Computed values

At the rev-vdW-DF2 level, PF* → F* + P* on Co/Si-terminated CoSi(100) shows a F-P bond length in the transition state (breaking bond) of 1.81 Å, an absolute value of the transition-state imaginary frequency, frozen slab of 130 cm⁻¹, a Bader charge on the adsorbate in the transition state (net) of -0.42 e and a ZPE correction to the forward barrier of -0.02 eV.
According to rev-vdW-DF2, scission of PF2* into PF* and F* on the (011) face of IrSi terminated by Si (axes b < a < c) has a F-P bond length in the transition state (breaking bond) of 1.83 Å, an absolute value of the transition-state imaginary frequency, frozen slab of 183 cm⁻¹, a Bader charge on the adsorbate in the transition state (net) of -0.19 e and a ZPE correction to the forward barrier of -0.04 eV.
According to rev-vdW-DF2, the PF dissociation step (PF* → F* + P*) on PtSi(011) with Si termination in the b < a < c setting has a F-P bond length in the transition state (breaking bond) of 1.82 Å, an absolute value of the transition-state imaginary frequency, frozen slab of 143 cm⁻¹, a Bader charge on the adsorbate in the transition state (net) of -0.56 e and a ZPE correction to the forward barrier of -0.02 eV.
At the rev-vdW-DF2 level, the decomposition of the PF adsorbate to F and P adatoms on rhodium (111) shows a F-P bond length in the transition state (breaking bond) of 2.08 Å, an absolute value of the transition-state imaginary frequency, frozen slab of 202 cm⁻¹, a Bader charge on the adsorbate in the transition state (net) of -0.18 e and a ZPE correction to the forward barrier of -0.04 eV.